Computed values

According to rVV10, In(Sn) (site 1 of 4) in ordered SnS₀.₅Se₁.₅ (P3m1, trigonal) (1/12 substitution) (remark: doubtful: it relaxed to a cell whose proportions differ from the given one's by over 8%) has a substitution energy of 0.27 eV.
At the MACE-MPA-0+D3(BJ) (machine-learned potential) level, Co(Ge) in chalcopyrite zinc germanium diphosphide (I4̄2d, tetragonal) (1/8 substitution) shows a substitution energy of 0.38 eV.